Q: What does LDA give for In3Se2S (Cm) (+1% biaxial strain in the (100) plane)?
A: The hole mass (harmonic mean over directions) is 0.107 m_e, the energy relative to the unstrained cell is 1.042 meV/atom and the mean in-plane stress, positive in tension is 0.594 GPa.

Q: What does PET-OMat-S (machine-learned potential) give for V$_2$FeAu (No. 123)?
A: The bulk modulus is 162 GPa.

Experimentally, FeF2 (amorphous) has a saturation moment per atom of 1.3 μB (film, approximate; saturated at high field, below 21 K, magnetization).
Task: estimate the PBE+D2 result for rutile iron difluoride (No. 136).
Answer: net moment 0.0 μB/atom

Q: What does GW (G0W0 from PBE) give for aluminum orthotantalate (No. 115) (12 GPa)?
A: The computed smallest direct gap is 4.774 eV.